DFT results

Compound, Method, Pt-C distance (reacting bond in the first reactant) [Å], Pt-C Mayer bond order (reacting bond in the first reactant), Hirshfeld charge on the Pt in the first reactant [e], H-N distance (reacting bond in the second reactant) [Å], H-N Mayer bond order (reacting bond in the second reactant)
the gas-phase protolysis Pt(CH3)(NH2)2Cp + NH3 → Pt(NH2)3Cp + CH4, ωB97X-D3(BJ), 2.04, 0.94, 0.56, 1.01, 1.00